First-principles data

crystal  symmetry  functional  result  experiment
CsCl-type CsF  Pm-3m  DFT (r2SCAN)  calculated minimum direct energy gap 6.75 eV  -
YScCS  P63mc  hybrid DFT (HSE06)  calculated minimum direct energy gap 1.18 eV; calculated band gap with SOC 0.58 eV  -
Bi$_{4}$GeTe$_{7}$  P-3m1  GW (G₀W₀@r2SCAN)  calculated minimum direct energy gap 0.99 eV; Z$_{VBM}$ 0.76; quasiparticle weight at the conduction band minimum 0.77  band gap 0.22 eV (0 K)
CuPbRbS$_{2}$  P2/c  hybrid DFT (HSE06)  calculated minimum direct energy gap 1.70 eV; calculated band gap with SOC 1.42 eV; calculated SOC-corrected minimum direct gap 1.42 eV  -